monoclinic HfO2 (P2_1/c), fluorine-hydrogen pair (F_O–H_i), charge -1, spin 1/2, on the O site with 3 Hf at a mean 2.08 Å, about C1 symmetry, nucleus: O with 3 Hf at 2.01 to 2.11 Å, 3.53 Å from the atom with the most spin; PBEsol on HSE06 geometries (remark: this charge is never the stable one); a_iso(¹⁷O): -3.99 MHz; anisotropic ¹⁷O hyperfine coupling constant b (A∥ = a + 2b): -2.84 MHz; ¹⁷O CQ: 0.70 MHz; site spin magnetisation (Voronoi-cell integration): 0.051 electrons
α-quartz SiO2, hydrogen interstitial defect (H_i), charge 0, spin 1/2, about C2 symmetry, nucleus: O with 2 Si at 1.61 to 1.62 Å, 2.42 Å from the atom with the most spin, mean of 2 alike; r2SCAN on HSE06 geometries (remark: this charge is never the stable one; in a test radical the isotropic part was over 25% off the all-electron value); a_iso(¹⁷O): -10.5 MHz; anisotropic ¹⁷O hyperfine coupling constant b (A∥ = a + 2b): -5.24 MHz
α-Al2O3 (R-3c), C on Al's site next to interstitial H, charge -1, spin 1/2, about C1 symmetry, nucleus: O with 3 Al at 1.75 to 1.83 Å, 2.31 Å from the atom with the most spin; DD-PBE0 on HSE06 geometries (remark: this charge is never the stable one); a_iso(¹⁷O): -42.4 MHz; anisotropic ¹⁷O hyperfine coupling constant b (A∥ = a + 2b): -10.1 MHz; ¹⁷O CQ: 3.64 MHz; site spin magnetisation (Voronoi-cell integration): 0.058 electrons